When Fe migration by the vacancy mechanism in RuSi [Pm-3m] (on Si's site, paired with a vacancy of Si) is calculated with optB86b-vdW on r2SCAN geometries (remark: not checked against measurements), the E_b(solute–vacancy), with E_b > 0 for attraction is -0.03 eV.